{"compound": "Na₂Li₂Cu₄S₅ (sodium lithium copper sulfide)", "space_group": "R-3m, no. 166", "method": "r²SCAN+rVV10", "formation energy per atom [eV/atom]": -0.82}
{"compound": "Bi3O2SCl3", "space_group": "P4mm", "method": "r²SCAN+rVV10", "formation energy per atom [eV/atom]": -1.21}
{"compound": "TlBa₂PaO₆ (thallium barium protactinium oxide)", "space_group": "C2/m, no. 12", "method": "r2SCAN", "formation energy per atom [eV/atom]": -2.87}
{"compound": "MoPoTe₂", "space_group": "Pmm2, no. 25", "method": "r²SCAN+rVV10", "formation energy per atom [eV/atom]": -0.14}
{"compound": "LiSrFe₄P₄ (lithium strontium iron phosphide)", "space_group": "P4/mmm, no. 123", "method": "PBEsol", "formation energy per atom [eV/atom]": -0.80}
{"compound": "double perovskite La₂MgTiO₆", "method": "r2SCAN", "formation energy per atom [eV/atom]": -3.57}
{"compound": "NaAlF₄ (sodium aluminum fluoride)", "space_group": "P2₁/m, no. 11", "method": "r2SCAN", "formation energy per atom [eV/atom]": -3.58}
{"compound": "Mg₂VN₃ (magnesium vanadium nitride)", "space_group": "Cc, no. 9", "method": "r2SCAN", "formation energy per atom [eV/atom]": -1.16}
{"compound": "GeTe3I2", "space_group": "P-3m1", "method": "r²SCAN+D4", "formation energy per atom [eV/atom]": -0.10}
{"compound": "NaCl-type ZrP", "method": "r²SCAN+rVV10", "formation energy per atom [eV/atom]": -1.53}
{"compound": "CsRbMoO₄ (cesium rubidium molybdenum oxide)", "space_group": "P-3m1, no. 164", "method": "r2SCAN", "formation energy per atom [eV/atom]": -2.27}
{"compound": "NaNiSe (sodium nickel selenide)", "space_group": "P4/nmm, no. 129", "method": "r2SCAN", "formation energy per atom [eV/atom]": -0.61}